Simulation summary

MgY₈S₄ (C2/m), neutral C in an interstitial position (Cᵢ), 26 atoms per supercell, pure elements as reference | DFT-r2SCAN | E_form -1.15 eV
CrIr₂Zn (P4/mmm), neutral H in an interstitial position (Hᵢ), 32 atoms per supercell, pure elements as reference | DFT-r2SCAN | E_form 0.33 eV